DFT results

We ran RPA (GPAW, free layers: 2, layers: 4) on atomic oxygen on the Ir(111) surface and found that its oxygen adsorption energy (θ = 1/4 ML) is -1.56 eV.

When an O adlayer on a monolayer Ni film on the Cu(111) substrate is calculated with r²SCAN (VASP, four layers), the oxygen adsorption energy (θ = 1/4 ML) is -2.82 eV, the differential O adsorption energy from 1/4 to 1/2 ML is -1.90 eV, the adsorption energy E<sub>ads</sub> of the O added between 1/2 and 1 ML is -0.351 eV, the ΔΦ at 1/4 ML is 0.79 eV and the O–surface stretching frequency at 1/4 ML is 493 cm-1.